Simulation summary

anatase cell of 8 TiO2 units in which calcium replaces 1 of the titanium atoms and 1 oxygen atom is missing, lowest arrangement found, stress-free, space group Cm, the ideal anatase cell's axes a ≤ b, single domain at 0 K and fixed strain
functional: r2SCAN+rVV10 with PBEsol's Born charges and ε∞
remark: this method missed its lab check; the anatase cell is probably only metastable; the cell is polar, so this may be a frozen ferroelectric's response
effective dielectric constant along the a axis over a ±1 MV/cm field range: 54.6
a-axis polarisation induced by a field of 1 MV/cm: 4.75 μC/cm²
dielectric energy density under a field of 1 MV/cm applied along a: 2.29 J/cm³

(Al, F) co-doped anatase TiO2 (1 Al_Ti + 1 F_O in 16 f.u.), lowest arrangement found, stress-free, space group Pm, the ideal anatase cell's axes a ≤ b, single domain at 0 K and fixed strain
functional: r2SCAN+rVV10 with PBEsol's Born charges and ε∞
remark: this method missed its lab check
dielectric constant along b between fields of ±1 MV/cm: 50.4
change in polarization along b on applying 1 MV/cm: 4.38 μC/cm²
energy stored per unit volume in a 1 MV/cm field parallel to b: 2.17 J/cm³

rutile TiO2 with 2 Al for Ti and 1 O vacancy in 16 formula units, lowest arrangement found, (110) film strained 50% of the way to the lattice of MoO2, space group Cm, the ideal rutile cell's axes a ≤ b, single domain at 0 K and fixed strain
functional: GGA-PBEsol
remark: the same calculation in r2SCAN+rVV10 missed its lab check; the rutile cell can't hold a distortion that may lower it; for one orientation of the dopants; the cell is polar, so this may be a frozen ferroelectric's response; undoped rutile TiO2 comes out much too soft
effective out-of-plane k value over ±1 MV/cm: 69.2
induced OOP polarization at 1 MV/cm (dielectrically stiffer sense): 6.03 μC/cm²
energy stored per unit volume at a through-thickness field of 1 MV/cm of the stiffer polarity: 2.91 J/cm³

Ba-doped Sr2TiO4 (Ruddlesden-Popper phase, 2 Sr replaced per 4 formula units), lowest arrangement found, stress-free, space group Pmma, the ideal Ruddlesden-Popper cell's axes a ≤ b, single domain at 0 K and fixed strain
functional: LDA
remark: the same calculation in r2SCAN+rVV10 missed its lab check
dielectric constant along b between fields of ±1 MV/cm: 85.1
change in polarization along b on applying 1 MV/cm: 7.45 μC/cm²
energy stored per unit volume in a 1 MV/cm field parallel to b: 3.52 J/cm³

rutile TiO2 supercell (8 formula units) with 1 Ce substituting for Ti, stress-free, space group P1, the ideal rutile cell's axes a ≤ b, single domain at 0 K and fixed strain
functional: LDA
remark: the same calculation in r2SCAN+rVV10 missed its lab check; functionals disagree on how polar it is; the cell is polar, so this may be a frozen ferroelectric's response; undoped rutile TiO2 comes out much too soft
differential permittivity along c averaged over fields from −1 to +1 MV/cm: 168
field-induced polarization at 1 MV/cm along c (stiffer field polarity): 13.38 μC/cm²
W_st at 1 MV/cm (along c, stiffer sense): 6.21 J/cm³
P_ind (1 MV/cm, c axis, softer polarity): 16.26 μC/cm²
stored energy density W at E = 1 MV/cm (E ∥ c, softer sense): 6.33 J/cm³

r-TiO2 (rutile phase), stress-free, space group P42/mnm, the ideal rutile cell's axes a ≤ b, single domain at 0 K and fixed strain
functional: LDA
remark: the same calculation in r2SCAN+rVV10 missed its lab check; undoped rutile TiO2 comes out much too soft
differential permittivity along c averaged over fields from −1 to +1 MV/cm: 272
induced polarization ΔP_c (E ∥ c, 1 MV/cm): 24.02 μC/cm²
stored energy density at 1 MV/cm along the c axis: 10.91 J/cm³

BaTiO3 with the perovskite structure, (110) film at 0% biaxial strain, space group R3m, pseudocubic axes a ≤ b, single domain at 0 K and fixed strain
functional: LDA
remark: the same calculation in r2SCAN+rVV10 missed its lab check; seems to include a switch that may be irreversible; the cell is polar, so this may be a frozen ferroelectric's response
effective out-of-plane k value over ±1 MV/cm: 326
induced OOP polarization at 1 MV/cm (dielectrically stiffer sense): 5.00 μC/cm²
energy stored per unit volume at a through-thickness field of 1 MV/cm of the stiffer polarity: 2.35 J/cm³

anatase-phase TiO2 in which germanium replaces 5 of the titanium atoms in 8 formula units, one quasi-random cell, stress-free, space group P2, the ideal anatase cell's axes a ≤ b, single domain at 0 K and fixed strain
functional: r2SCAN+rVV10 with PBEsol's Born charges and ε∞
remark: this method missed its lab check
dielectric constant along b between fields of ±1 MV/cm: 18.3
induced polarization ΔP_b at 1 MV/cm (E ∥ b, polarity with the weaker response): 1.53 μC/cm²
charged energy density for a b-axis field of 1 MV/cm with the dielectrically stiffer polarity: 0.76 J/cm³
change in polarization on applying 1 MV/cm along the softer of the ±b directions: 1.53 μC/cm²
b-axis energy storage density (ESD) at 1 MV/cm in the softer sense: 0.77 J/cm³